According to DFT (r2SCAN), the Σ3 (110) twist grain boundary in rock-salt TiC (remark: not checked against measurements) has a work of separation of 3.73 J/m². At the rev-vdW-DF2 level, the reaction AlHBr* → AlH* + Br* on Al/Sc-terminated Al3Sc(111) (remark: this method missed its lab check) shows an activation barrier from the adsorbed reactant of 0.23 eV.